First-principles data

Compound & Symmetry & Method & Result \\
\hline
RaAg2GeSe4 & I222 & r2SCAN+rVV10 & energy above hull 0.0 meV/atom; cohesive energy 3.68 eV/atom; density 6.30 g/cm³; formation energy with spin-orbit coupling -0.814 eV/atom \\
brownmillerite Sr$_2$In$_2$O$_5$ & Ima2, #46 & hybrid DFT (HSE06) & computed least direct gap 2.30 eV; computed band gap with spin-orbit coupling 2.30 eV \\